Al(CH3)2Cp adsorbed on Al-terminated Ni2Al3(10-11)
functional: optB88-vdW//rev-vdW-DF2
remark: the same calculation in rev-vdW-DF2 missed its lab check on binding energies; an adsorbate's ring lies on the surface, and has nearly left its metal
harmonic-oscillator adsorption free energy at 10 Pa, 200 °C: -0.42 eV
harmonic-oscillator adsorption free energy at 10 Pa, 300 °C: -0.09 eV
harmonic-oscillator adsorption free energy at 10 Pa, 400 °C: 0.24 eV

rhombohedral BTO, point defect Ni_Ba
functional: r²SCAN with HSE06 band edges
remark: this method missed its lab check on levels
ZPL energy for electron capture by the +1 charge state: 2.21 eV
relaxation energy for electron capture in charge state +1: 1.19 eV
average phonon energy for electron capture in charge state +1: 67 meV
lower bound on the electron–phonon coupling strength (Huang–Rhys S) for electron capture at defect charge +1: 17.7
classical electron capture barrier ΔEb (initial charge +1): 0.22 eV
300 K emission peak width (FWHM) for capture of a CBM electron by the +1 charge state: 0.72 eV

a-InGaZnO₄ surface with an areal OH density of 6.9 × 10¹⁴ cm⁻², reaction O-H* + Si2H6 → O-SiH3* + SiH4 (first ligand exchange), 1.16 nm² cell
functional: r²SCAN+rVV10
remark: not checked against measurements; one patch of a glass that a learned potential made
E(pre-reaction complex) − E(surface) − E(gas-phase reactant): -0.55 eV
net energy change from isolated reactants to isolated products: -1.10 eV
reaction energy from separated reactants to separated products at the most favorable site found: -1.19 eV
net energy change for adsorption plus surface reaction, starting from separated reactants and excluding product desorption: -1.48 eV
energy required to desorb the gaseous product: 0.38 eV

alpha-Al2O3 in R-3c, Au on Al's site, charge +1, spin 1/2, about C1 symmetry, nucleus: O with 3 Al at 1.82 to 1.95 Å and 1 Au at 2.10 Å, 2.1 Å from the atom with the most spin
functional: HSE06
p contribution to the site's PAW-sphere spin magnetisation: 0.186 electrons

SiO₂ on (11̄00) GaN, Ga atom (bonded to 3 N at 1.86 to 1.88 Å; 0.0 Å from the defect's centre; 1.0 Å into the GaN from the interface) at a Ga dangling bond (backed by three N) (charge +1; 1.0 Å into the GaN from the interface) in a stack
functional: HSE06 ΔSCF
remark: atoms' shifts narrowly missed their lab check; one small model of the interface
Ga 2p binding energy minus its average over interior sites of the GaN without the defect: 1.75 eV

bare Co(0001) following chlorine adsorption, 1.6 × 10¹⁴ cm⁻² Cl added, 0.63 nm² cell
functional: r²SCAN+rVV10
mean Bader charge (added Cl bonded to 3 Co, in an hcp hollow): -0.56 e
mean Cl-Co bond length (added Cl bonded to 3 Co, in an hcp hollow): 2.337 Å

a-SiO₂ surface with an areal OH density of 4.1 × 10¹⁴ cm⁻², reaction O-H* + (O)2Zr(NEtMe)2* → (O)3Zr(NEtMe)* + HNEtMe (later ligand exchange; following O-H* + Zr(NEtMe)4 → O-Zr(NEtMe)3* + HNEtMe and then O-H* + O-Zr(NEtMe)3* → (O)2Zr(NEtMe)2* + HNEtMe; the grafted Zr is bonded to two O of the surface), 1.45 nm² cell
functional: HSE06-D3(BJ)//r²SCAN+rVV10 with a ωB97M-V cluster correction
remark: not checked against measurements; may be largely strain; one patch of a glass that a learned potential made
ΔE_rxn (to separated products): 0.31 eV
energy change to the adsorbed products, before desorption: -0.63 eV
energy required to desorb the gaseous product: 0.95 eV

single Pt adatom on monolayer h-BN under 3% of biaxial tension
functional: PBEsol
remark: the same calculation in r2SCAN+rVV10 missed its lab check on metal adatoms
adsorption energy relative to the free atom (negative = bound): -2.345 eV

bare hexagonal La2O3(0001), band of the antisymmetric deformation of CH3 bonded to Si (6 modes per cell) at the reacting site after the step SiMe3(NMe2) → SiMe3* + NMe2*, 1.2 nm² cell
functional: rev-vdW-DF2
remark: such values missed their lab check in r2SCAN+rVV10; the product may have lower forms
ω_harm (intensity-weighted mean): 1410 cm-1

the aqueous cleavage of the Si-O bond of Si(OH)3-OAl(OH)2(H2O) (a cluster model of a silicate of Al) by HF, 3 further explicit waters, etchant at 1 mol/L, associative path
functional: ωB97M-V/C-PCM//B3LYP-D4
remark: this method missed its lab check; includes the metal's uptake of water; the metal may hold too few waters; forms with a further bridge, which can be much lower, were left out
G_rel of the 1st TS (forming Si–F bond, 25 °C, zero at separated reactants): 21.5 kJ/mol
ΔG for forming the first intermediate, an adduct, from the separate reactants at 25 °C: 17.1 kJ/mol

RuSi in Pm-3m, in tension along [211], other stresses relaxed
functional: r²SCAN
energy relative to the unstrained structure at 1% tensile strain: 0.9 meV per atom
energy relative to the unstrained structure at 2.5% tensile strain: 5.6 meV per atom
energy relative to the unstrained structure at 5% tensile strain: 22.2 meV per atom

Si₂H₆* + Cl* → SiH₃SiH₂* + HCl* on NiSi(010) (axes b < a < c) with mixed Ni/Si termination
functional: harmonic transition-state theory on r²SCAN+rVV10//rev-vdW-DF2
remark: the same calculation in rev-vdW-DF2 missed its lab check on barriers; the barrier may be far too high, as the path may not begin at the reactant's lowest pose
base-10 logarithm of the per-site reverse rate constant in s⁻¹ at 300 °C and unit coverages: 9.0